Computed values

When Li4 O12 V7 (space group C2/m) is calculated with r²SCAN+U, the total magnetic moment per atom is 0.00 μB/atom.